{"compound": "[Zr(C₅H₈NO₂)(OH)₃(H₂O)](aq)", "system": "distorted octahedral, singlet, ligand bound by 1 amine N and 1 carboxyl O; ligand, in any protonation state: L-prolinate", "method": "B3LYP-D4/C-PCM with no outer waters", "bond length r(Zr–O) to the ligand's carboxyl group [angstrom]": 2.149, "length of the bond between Zr and the amine N of the ligand [angstrom]": 2.403, "minimum zirconium–oxygen bond length to an OH ligand [angstrom]": 1.997, "maximum Zr–OH bond distance [angstrom]": 2.011, "distance between zirconium and the coordinated water oxygen [angstrom]": 2.387}